Within r2SCAN, TmRuF7 (space group P21/m) is found to have a conduction-band effective mass at 9° from [10−1] of 40 mₑ.
Within r²SCAN+rVV10, C$_{14}$H$_{12}$BrClN$_{2}$O$_{4}$ (space group P2$_{1}$) is found to have an effective mass of electrons along the crystallographic b axis of 4.5 mₑ.
C17H16BrNO3S (space group P-1) was studied in r²SCAN+rVV10, where its electron effective mass m$_{e}$* (13° off the b-axis) equals 15 mₑ and its electron effective mass at 16° from the normal to the ab plane equals 33 mₑ.
WICl$_{3}$ (space group C2/c) was studied in r²SCAN+U+rVV10, where its effective electron mass in the a direction equals 4.5 mₑ and its effective mass of electrons along the crystallographic b axis equals 5.4 mₑ.